DFT results

the HfZr₅N₆ (11-20) surface (P6₃/mcm, no. 193) was studied in r2SCAN meta-GGA, where its γ_surf equals 2.12 J/m2.
Within r2SCAN meta-GGA, the LaNi (010) surface (Cmcm, no. 63) (NM calculation) is found to have a γ_surf of 0.60 J/m2.
the ZrMn₆GaSn₅ (10-11) surface (P-6m2, no. 187) was studied in r2SCAN meta-GGA, where its γ_surf equals 1.04 J/m2.
Within r2SCAN meta-GGA, the (10-14) surface of SrZr(BO3)2 (R-3) is found to have a γ_surf of 0.86 J/m2.
the V₄Zn (001) surface (I4/mmm, no. 139) was studied in r2SCAN meta-GGA, where its γ_surf equals 1.83 J/m2.
Within r2SCAN meta-GGA, the (010) surface of TaVNi (Amm2) (no spin) is found to have a γ_surf of 2.92 J/m2.
Within r2SCAN meta-GGA, the Sr₂NbO₄ (001) surface (I4/mmm, no. 139) is found to have a γ_surf of 0.87 J/m2.
the Li₂Sn(OH)₆ (10-2) surface (P2₁/c, no. 14) was studied in r2SCAN meta-GGA, where its γ_surf equals 0.47 J/m2.
the Nb₅B₆ (111) surface (Cmmm, no. 65) was studied in r2SCAN meta-GGA, where its γ_surf equals 2.99 J/m2.
the K₂Pb₂O₃ (301) surface (I2₁3, no. 199) was studied in r2SCAN+rVV10 (remark: may be polar), where its γ_surf equals 0.66 J/m2.
the LiCaMgSiN₃ (11-1) surface (C2/m, no. 12) was studied in r2SCAN meta-GGA, where its γ_surf equals 1.33 J/m2.
Within r2SCAN meta-GGA, the Na₂MgCl₄ (111) surface (Pbam, no. 55) is found to have a γ_surf of 0.26 J/m2.